DFT results

With rSCAN, we obtain for Fe$_3$CoN$_4$ [P$\bar{4}$3m] (remark: doubtful: it includes the strain energy of another functional's geometry) a mixing enthalpy with respect to F$\bar{4}$3m CoN and F$\bar{4}$3m FeN of -19.44 meV/atom.